Computed values

r2SCAN+D4 predicts that Al$_{2}$InGaSe$_{2}$S$_{2}$ [P1, No. 1] (remark: doubtful: it includes the strain energy of another functional's geometry) has a relative energy taking the Cm atomic ordering with 0% unlike-species pairs as zero of -6.537 meV per atom.